Calculated properties

GGA-PBEsol predicts that the copper magnesium chloride Cu2MgCl4 (space group Ama2) has an energy of formation of -1.00 eV per atom. PET-OMat-S (machine-learned potential) predicts that the magnesium beryllium cadmium selenide Mg2BeCd3Se6 (space group P3m1) has an energy of formation of -0.80 eV per atom.